LaF₃(0001) surface, top La atom (originally bonded to 9 F) carrying 1 NH2 (the surface has 1 F fewer), 1.33 nm^2 surface supercell | r2SCAN+rVV10 | Bader charge of the La atom: 2.35 e | total Bader charge of the ligands: -0.65 e | outward displacement of the La atom: 0.01 Å | length of the La atom's shortest bond to the surface: 2.40 Å | number of the La atom's remaining bonds to the surface: 8
α-gallium nitride, beryllium substituting for gallium (Be_{Ga}), charge 0, spin 1/2, about C3v symmetry, nucleus: Ga with 4 N at 1.93 to 1.95 Å, 1.94 Å from the atom with the most spin, mean of 3 alike | DD-PBE0 on HSE06 geometries | quadrupole coupling eQVzz/h of ⁶⁹Ga: 13.8 MHz | net spin on the atom (in its Voronoi cell): -0.005 electrons
alpha-alumina (space group R3̄c, #167), chromium substituting for aluminum (Cr_{Al}), charge +1, spin 1, about C1 symmetry, nucleus: O with 1 Cr at 1.85 Å and 3 Al at 1.89 to 2.03 Å, 1.85 Å from the atom with the most spin | PBEsol on HSE06 geometries | isotropic ¹⁷O hyperfine coupling a: 2.81 MHz | axial ¹⁷O hyperfine coupling b (A∥ = a + 2b): -3.45 MHz | quadrupole coupling eQVzz/h of ¹⁷O: -2.50 MHz | net spin on the atom (in its Voronoi cell): 0.023 electrons
OH-terminated amorphous HfO₂ (6.7 OH nm⁻²), reaction O-H* + TiCl4 → O-TiCl3* + HCl (first ligand exchange), slab area 1.19 nm² per cell | RPBE//r2SCAN+rVV10 (remark: r2SCAN+rVV10 missed its lab check on barriers; a higher saddle may lie on the way; a lower path may exist; no saddle was found; one patch of a glass that a learned potential made) | activation barrier (from the adsorbed state): 0.10 eV
hexagonal boron nitride, oxygen–oxygen complex (O_{N}–O_{N}), at the measured lattice, charge -1, C1 symmetry, atom: the defect's O with the shorter distance to its nearest B, with 2 B as neighbours | PBEsol | single-atom (Einstein) wavenumber (stiffest axis, with all other atoms held): 950 cm-1
HZO (space group Pc, #7), lanthanum–magnesium complex (La_{Hf}–Mg_{Hf}), polar orthorhombic phase, Hf and Zr in alternate (001) planes, charge 0, spin 1/2, about C1 symmetry, nucleus: Zr with 7 O at 2.05 to 2.27 Å, 2.09 Å from the atom with the most spin | r2SCAN on HSE06 geometries (remark: a lower, rearranged state exists; the isotropic part lacks core polarization; in a test radical the isotropic part was over 25% off the all-electron value) | axial ⁹¹Zr hyperfine coupling b (A∥ = a + 2b): 0.48 MHz
elementary step acac* + HCOOH* -> Hacac* + HCOO* on the Pt(111) surface, Hacac: acetylacetone (enol), acac: acetylacetonate | RPBE//rev-vdW-DF2 | activation barrier from the separately adsorbed reactants: 0.14 eV
nitrogen vacancy with added oxygen near the interface between Si₃N₄ and (001) silicon, 0.3 angstroms inside the Si₃N₄ (amorphous) from interface 1 | HSE06 (remark: one site in one model; the carrier is trapped on other atoms nearby; the defect moves or rebonds away from this site; includes a wider rearrangement of the stack; not checked against measurements) | binding energy (positive if bound) relative to a free O atom (charge 0 before and after): 8.86 eV
Ta(CH₃O)₄(NH₂)(ads) → Ta(CH₃O)₄(NH)(ads) + H(ads) on ε-TaN(101̄1) (N termination) | RPBE//rev-vdW-DF2 (remark: this method puts whole depositions too far uphill; a bond is so stretched that an adsorbate may be little more than its pieces) | reaction energy (each species adsorbed separately): -0.89 eV
decomposition of adsorbed Mo(NH₂)(PF₃) to adsorbed Mo(NH₂) and PF₃ over the Mo/N-terminated (001) surface of β-Mo₂N | RPBE//rev-vdW-DF2 (remark: this method puts whole depositions too far uphill) | reaction energy (each species adsorbed separately): 0.51 eV
tantalum hemicarbide (space group P3̄m1, #164), Nb impurity, Δμi ≤ 0 and vacancy E_f ≥ 0 as the only bounds on the rich limits, no limits from other compounds | r2SCAN (remark: this method missed its lab check) | equilibrium activation energy of diffusion by Ta vacancies, from its most stable site (Ta-rich): 8.58 eV | equilibrium activation energy of diffusion by Ta vacancies, from its most stable site (C-rich): 7.48 eV
an extra Ag atom in amorphous AlN, Fermi level at mid-gap | r2SCAN+rVV10 on r2SCAN geometries (remark: not checked against measurements; a learned potential made the glass) | most stable charge state: 1 e